Calculations on BaRu2Sb2 in I4/mmm, no. 139 with r²SCAN+rVV10 yield a density of states at the Fermi energy of 0.32 per eV per atom.